Se5S3 (P1) was studied in LDA, where its calculated minimum direct energy gap equals 1.070 eV.
Within vdW-DF3-opt2, AgBrCl (P21/m) (uniaxial ε_[010] = +2%, ε_⊥ = 0) is found to have a DOS near E_F (about ±0.2 eV) of 0.742 states/eV per atom.